| Formula | Theory | Result |
|---|---|---|
| BaO(100) [Fm-3m] on GeS(001) [Pnma] | r²SCAN+rVV10 with HSE06 band edges | valence band offset (BaO relative to GeS) 0.499 eV; conduction band offset (BaO relative to GeS) 2.04 eV |
| SnS2(0001) [P-3m1] on As2Te3(001) [C2/m] | r²SCAN+rVV10 with HSE06 band edges | valence band offset (SnS2 relative to As2Te3) -1.85 eV; conduction band offset (SnS2 relative to As2Te3) -0.232 eV |